DFT results

compound; symmetry; method; result
Sn₃PbHgSe₅; Cm; DFT-r2SCAN; "density 7.016 g/cm^3; b 4.227 Å; lattice parameter c 10.30 Å; average distance d_avg from Pb to the 6 nearest atoms 3.089 Å"
Ce₄B₃C₅; Pmm2; DFT-r2SCAN; "density 6.805 g/cm^3; nearest-neighbor distance averaged over all atoms 1.823 Å; a-axis length 3.380 Å; b 3.827 Å; lattice parameter c 12.32 Å; average distance d_avg from Ce to the 11 nearest atoms 2.725 Å"
Mo₄Al₃SiGe₄; Imm2; DFT-r2SCAN; "density 7.331 g/cm^3; nearest-neighbor distance averaged over all atoms 2.648 Å; a-axis length 4.619 Å; b 9.238 Å; lattice parameter c 8.317 Å; average distance d_avg from Al to the 10 nearest atoms 2.721 Å"
Pb₂Ge₅Se₅Te₂; Imm2; DFT-r2SCAN; "density 6.295 g/cm^3; nearest-neighbor distance averaged over all atoms 2.734 Å; a-axis length 4.056 Å; b 5.930 Å; lattice parameter c 31.32 Å; average distance d_avg from Pb to the 4 nearest atoms 2.947 Å"
Ba₂Mg₅Ag₅; Pmmm; DFT-r2SCAN; "density 5.219 g/cm^3; nearest-neighbor distance averaged over all atoms 3.000 Å; a-axis length 4.670 Å; b 6.108 Å; lattice parameter c 10.43 Å; average distance d_avg from Ba to the 18 nearest atoms 3.720 Å"
Cu₈Ni₄InSn₃; I4mm; DFT-r2SCAN; "density 9.365 g/cm^3; nearest-neighbor distance averaged over all atoms 2.606 Å; a-axis length 5.460 Å; lattice parameter c 14.44 Å; average distance d_avg from Sn to the 12 nearest atoms 2.670 Å; average distance d_avg from In to the 12 nearest atoms 2.680 Å"
In₂Al₅GaB₂P₁₀; Cm; DFT-PBEsol; "density 3.245 g/cm^3; nearest-neighbor distance averaged over all atoms 2.267 Å; a-axis length 31.52 Å; b 3.800 Å; lattice parameter c 6.559 Å; lattice parameter β (conventional cell) 94.07 °"
Sn4Ge4Se7S5; P1; r2SCAN+rVV10; "density 4.575 g/cm^3; nearest-neighbor distance averaged over all atoms 2.368 Å; a-axis length 6.931 Å; b 7.434 Å; lattice parameter c 10.82 Å; avg. NN distance (Se) 2.350 Å"